Simulation summary

ωB97M-V/SMD//B3LYP-D4 with no outer waters predicts that aqueous [PtCl5(H2O)]⁻ (octahedral, singlet) has a lowest Wiberg bond order from Pt to Cl of 0.47, a highest Wiberg bond order from Pt to Cl of 0.64 and a Wiberg bond order from Pt to water of 0.26.